First-principles data

harmonic transition-state theory on rev-vdW-DF2 gives the NH(a) → H(a) + N(a) dissociation step on the Si-terminated NiSi2(111) facet (remark: this method missed its lab check on barriers) a log10(kf/s⁻¹) at 200 °C of 1.6, a log10(kf/s⁻¹) at 300 °C of 3.6, a log10(kf/s⁻¹) at 400 °C of 5.0 and a log10 of the reverse reaction rate per site in s⁻¹ at unit coverages and 300 °C of 8.9. RPBE//rev-vdW-DF2 predicts that the surface reaction H2O* + Cl* ⟶ HCl* + OH* on the Mo(321) slab (remark: not checked against measurements) has a ΔE of reaction with adsorbates at infinite separation of 1.12 eV. r²SCAN+rVV10 gives the hcp Ru(0001) / one sheet of 2H-TaS2 / hcp Ru(0001) junction (bottom→top, matched at 13:9:13 surface cells, ≤ 1.3% strain, relative twists 14° then 14° between adjacent close-packed rows, zigzag edge direction of the sheet) (remark: an idealized interface) an areal Bader charge density of the bottom Ru of 2.2 e/nm², a net Bader charge per area of the 2H-TaS2 of -4.4 e/nm² and a Bader charge per area on the upper Ru (positive = electron loss) of 2.2 e/nm². PBEsol ΔSCF on r²SCAN+rVV10 geometries gives a C atom (in CH3O3S; bonded to 3 H and S) of reacted MeSO3H (split into CH3O3S (on Ru) and H (on O)) on (0001) face of ruthenium with 25% of its hcp hollows filled by oxygen in a 2×2 superstructure (adsorption density 0.99 nm⁻²) (remark: its lab check passed, but had no case like this; other products may be lower; the hole is probably overscreened in this small cell) a C 1s core-level binding energy (CLBE, Fermi-level reference, aligned to one measured peak) of 286.32 eV. B2GP-PLYP-D3(BJ)//ωB97X-D3(BJ) predicts that the gas-phase dissociation SnCl3(OtBu) → SnCl3 + OtBu (remark: not checked against measurements) has a dissociation energy at 0 K of 3.27 eV. HSE06 ΔSCF on r²SCAN geometries predicts that an O atom (neighbours Ga at 1.82 Å (which has 4 O), Ga at 1.83 Å (4 O), In at 2.10 Å (5 O)) in amorphous InGaZnO4 of low density (5.53 g/cm³) (defect-free, quenched sample 8) (remark: not checked against measurements; a learned potential made the glass) has a ΔBE(O 1s) relative to the O mean in the defect-free film of 0.35 eV. HSE06 ΔSCF on r²SCAN+rVV10 geometries gives a surface Si atom (bonded to 3 N, and to N of the adsorbate; 1.4 Å below the adsorbate-free surface's top heavy atom) beside intact adsorbed BuNH2 on amorphous Si3N4 with areal densities of 4.3 × 10¹⁴ NH2/cm² and 4.3 × 10¹⁴ NH/cm² (adsorption density 0.86 nm⁻²) (remark: its lab check passed, but had no case like this; one small patch, and a learned potential made the glass; the surface is metastable, as it has a lower form; a bond of the surface opens) an EB(Si 2p3/2) (adsorbate-free surface E_vac = 0, calibrated to one experimental line) of 106.43 eV and a Si 2p3/2 binding energy shift relative to the substrate peak of 1.16 eV. PBEsol predicts that wz-AlN with B on 25% of all cation sites, added plane by plane to adjacent (0001) layers (σ = 0, Al36B12N48 supercell, monodomain) (remark: not checked against measurements) has a piezoelectric stress constant e33 of 1.44 C m⁻², a piezoelectric stress constant e31 of -0.47 C m⁻², a piezoelectric stress constant e15 of -0.41 C m⁻² and a substrate-clamped piezoelectric coefficient (e31,f) of -0.89 C m⁻².